Simulation summary

r2SCAN meta-GGA predicts that FeB-type TiSi [Pnma] has an incompressibility of 155 GPa.